DFT results

- Ti2TaIn (P4/mmm): r²SCAN (remark: metallic, and in good metals electrons carry most of the heat) Wiedemann–Franz estimate of the electron thermal conductivity in PBEsol at 300 K 22 W/m-K, Pugh's ratio B/G 1.97, longitudinal elastic wave velocity (vl) 4.75 km/s, shear wave velocity 2.61 km/s, average sound speed v_avg 2.91 km/s, Debye temperature 329 K, lower limit of lattice thermal conductivity 0.80 W/m-K